| Crystal | Symmetry | Method | Enthalpy of formation [eV/atom] |
|---|---|---|---|
| sodium magnesium phosphate | P2_1/c, No. 14 | DFT-r2SCAN | -2.7 |